First-principles data

Task: estimate the r²SCAN+U result for MnFeSc2O6 in Cm.
Answer: ΔHf -2.91 eV per atom

Task: estimate the r²SCAN+rVV10 result for Rb2(NH2)Cl in Pnma, No. 62.
Answer: ΔHf -1.03 eV per atom

Q: What does r2SCAN give for CaCuMgVSe4 in Pnma?
A: The volume is 20.8 Å3/atom.

Q: What does r2SCAN give for LiScMn3Si8B48 in Pm, No. 6?
A: The highest magnetic moment on any atom is 3.81 Bohr magnetons, the spontaneous magnetization is 0.27 T, the Fermi-level spin polarization magnitude is 100 % and the energy gain of the FM state over the most stable alternative spin configuration is 14 meV per magnetic atom.

Task: estimate the r2SCAN result for La2PdIrO6 (lanthanum palladium iridium oxide) in P21/m, No. 11.
Answer: spontaneous magnetization 0.00 T and energy gain of the FM state over the most stable alternative spin configuration -56.8 meV per magnetic atom

Task: estimate the r2SCAN result for intermetallic MgFeAg2 in I4/mmm, No. 139.
Answer: highest magnetic moment on any atom 3.08 Bohr magnetons, spontaneous magnetization 0.51 T, Fermi-level spin polarization magnitude 42 % and energy gain of the FM state over the most stable alternative spin configuration 5 meV per magnetic atom

Q: What does r²SCAN+DMFT at 600 K with U = 2.7 eV and J = 0.48 eV give for La2Nb2O7 (lanthanum niobium oxide) in Fd-3m, No. 227 (u: 2.7, j: 0.48, double counting: following, bands: r2scan, kelvin: 600)?
A: The magnetic-ion contribution to the states at the poorer edge of the DMFT gap (0 if there is no gap or a wide band sets it) is 0.00 %.

Q: What does r2SCAN give for TiTaFe4SnGe in P4/mmm, No. 123?
A: The volume is 13.7 Å3/atom.

Q: What does r2SCAN give for Na2La2TiV3O12 in R32, No. 155?
A: The net spin moment is 0.15 Bohr magnetons per atom.

Q: What does r2SCAN give for Cd8Os3Nb5O28 in R-3m?
A: The net spin moment is 0.00 Bohr magnetons per atom.

Q: What does r²SCAN+DMFT at 600 K with a fixed double counting give for intermetallic TiCd2 in P6/mmm, No. 191 (double counting: fixed, bands: r2scan, kelvin: 600)?
A: The magnetic-ion contribution to the states at the poorer edge of the DMFT gap (0 if there is no gap or a wide band sets it) is 0.00 %.

Q: What does r²SCAN+rVV10 give for CuHgPCl in P2/m, No. 10?
A: The volume is 20.8 Å3/atom.

Q: What does r2SCAN give for the (01-15) surface of MnCo2Al4 in R-3m?
A: The work function φ is 4.52 eV.

Q: What does HSE06 give for Co3MnF12 (cobalt manganese fluoride) in C2/c, No. 15?
A: The calculated band gap is 2.12 eV.

Task: estimate the PBEsol result for Sc10Ti13N27 (scandium titanium nitride) in C2/m, No. 12.
Answer: net spin moment 0.00 Bohr magnetons per atom

Q: What does r²SCAN+DMFT at 600 K, paramagnetic give for Li4AgO3 (lithium silver oxide) in Pmmm, No. 47 (double counting: following, bands: r2scan, kelvin: 600)?
A: The maximum persistent local moment μ_loc (one Cartesian component, paramagnetic DMFT) is 0.59 Bohr magnetons and the largest unscreened (instantaneous) local moment along one axis within DMFT is 0.79 Bohr magnetons.